We ran rev-vdW-DF2 on (CH₃)₂NNH₂(ad) → CH₃N(CH₂)NH₂(ad) + H(ad) on Cp/Ru(0001) (Cp precoverage 1.9 × 10¹⁴ cm⁻²) (supercell area of 1.59 nm²) (remark: this method missed its lab check on clean surfaces' barriers) and found that its ETS − EIS, with the adsorbed reactant as initial state is 0.66 eV.
When the reaction CH4(g) + H* → CH3* + H2(g) (exchange with a surface group; the two bonds swap partners) at a surface Si atom on H-terminated 3C-SiC(001)-(2×1) (1.52 nm² supercell) is calculated with HSE06-D3(BJ)//r2SCAN+rVV10 (remark: not checked against measurements), the forward reaction barrier from the adsorbed state is 3.24 eV, the energy of the transition state above the separated reactants is 3.10 eV, the reverse barrier from the adsorbed products is 2.84 eV and the overall barrier height, largest energy difference between any state and a later, higher one, counting desorption is 3.24 eV.